Computed values

We ran transition-state theory on r2SCAN+rVV10 on (1-ethyl-1,4-cyclohexadiene)(ethylbenzene)ruthenium adsorbed on a full inhibitor layer of (dimethylamino)trimethylsilane (bound by SiMe3(NMe2) + H* → SiC3H9* + C2H7N; 2.8 per nm²), less one molecule per cell, on amorphous SiO2 with 4.1 OH per nm² (1.45 nm² cell) (remark: not checked against measurements; one patch of a glass that a learned potential made; the slab has a lower form; with estimated vibrations) and found that its Arrhenius activation energy of molecular desorption (250 °C) is 0.75 eV, its log10 of the prefactor of molecular desorption in s⁻¹ (250 °C) is 19.1, its log10 of the rate constant of molecular desorption in s⁻¹ (150 °C) is 10.2, its log10 of the rate constant of molecular desorption in s⁻¹ (250 °C) is 11.9 and its log10 of the rate constant of molecular desorption in s⁻¹ (350 °C) is 13.0.

When MoOCl4 adsorbed on a full inhibitor layer of butylphosphonic acid (bound by BuPO3H2 → PC4H10O3* + ½ H2; 5.4 per nm²), less one molecule per cell, on bare W(110) (1.48 nm² cell) is calculated with transition-state theory on r2SCAN+rVV10 (remark: not checked against measurements; each molecule is taken to wait as the bound ion; the adsorbed precursor is ionized, so this holds only at about one per cell; the reference layer relaxed to a lower form; with estimated vibrations), the Arrhenius activation energy of molecular desorption (400 °C) is 2.74 eV, the log10 of the prefactor of molecular desorption in s⁻¹ (400 °C) is 16.6, the log10 of the rate constant of molecular desorption in s⁻¹ (250 °C) is -9.8, the log10 of the rate constant of molecular desorption in s⁻¹ (400 °C) is -3.9 and the log10 of the rate constant of molecular desorption in s⁻¹ (550 °C) is -0.2.